1. bcc Li(110)/tetragonal W5Si3(101) junction, fit 3: r2SCAN+rVV10 W_sep 2.22 J m⁻², shortest interfacial contact distance 2.44 Å, contact potential difference Φ(Li) − Φ(W5Si3) -1.51 eV
2. P-6m2 InSe(0001) on Fm-3m ThO2(111): r2SCAN+rVV10 with HSE06 band edges valence band discontinuity ΔEv (positive if higher in InSe) 1.03 eV, conduction band discontinuity ΔEc (positive if higher in InSe) -3.90 eV
3. hexagonal La(0001)/orthorhombic W2C(111) junction: r2SCAN+rVV10 W_sep 3.45 J m⁻², shortest interfacial contact distance 2.54 Å, contact potential difference Φ(La) − Φ(W2C) -1.06 eV
4. cubic DyH2(111)/cubic YH2(111) junction, fit 2: r2SCAN+rVV10 W_sep 0.943 J m⁻², shortest interfacial contact distance 2.26 Å, contact potential difference Φ(DyH2) − Φ(YH2) 0.0352 eV
5. orthorhombic LaInO3(110)/rhombohedral Al4C3(0001) interface: r2SCAN+rVV10 with HSE06 band edges valence band discontinuity ΔEv (positive if higher in LaInO3) -2.44 eV, conduction band discontinuity ΔEc (positive if higher in LaInO3) -0.229 eV
6. cubic BaNbO3(111)/fcc Au(111) junction: r2SCAN+rVV10 W_sep 2.97 J m⁻², shortest interfacial contact distance 2.74 Å, contact potential difference Φ(BaNbO3) − Φ(Au) -1.07 eV
7. F-43m ZnTe(110) on R-3c LaAlO3(11-20): r2SCAN+rVV10 with HSE06 band edges valence band discontinuity ΔEv (positive if higher in ZnTe) 3.06 eV, conduction band discontinuity ΔEc (positive if higher in ZnTe) -0.147 eV
8. La2SiO5(−101) (X1 oxyorthosilicate type) with a Sn(100) overlayer: r2SCAN+rVV10 interface spacing 2.24 Å
9. rhombohedral GeSeSn4Te4 (space group R3m): HSE06 with spin-orbit coupling where it matters, at 300 K HSE06 electron DOS mass 0.37 m_0
10. monoclinic O4SiTh (space group P2_1/c): r2SCAN meta-GGA K0 164 GPa
11. tetragonal ZrO2(100)/tetragonal MgF2(110) junction: r2SCAN+rVV10 W_sep 0.934 J m⁻², shortest interfacial contact distance 2.04 Å, interfacial dipole energy -1.14 eV
12. cubic ZrOS(110)/cubic Si(100) junction, fit 2: r2SCAN+rVV10 W_sep 1.07 J m⁻², shortest interfacial contact distance 1.74 Å, interfacial dipole energy -0.574 eV
13. perovskite LaRhO3(100)/cubic Cu3VS4(110) junction: r2SCAN+rVV10 W_sep 1.40 J m⁻², shortest interfacial contact distance 2.01 Å, interfacial dipole energy -0.154 eV
14. Pm-3m ScPd3(110) on P63/mmc ZrNi3(10-10): r2SCAN+rVV10 W_sep 3.59 J m⁻², shortest interfacial contact distance 2.29 Å, contact potential difference Φ(ScPd3) − Φ(ZrNi3) -0.399 eV
15. NbSr on amorphous ZrO2: r2SCAN with HSE06 band edges (remark: a learned potential made the glass; doubtful) p-SBH 4.40 eV
16. P4/mmm MnPt(001) on F-43m CuBr(100): r2SCAN+rVV10 (remark: this method failed a lab check: work of separation) W_sep 1.61 J m⁻²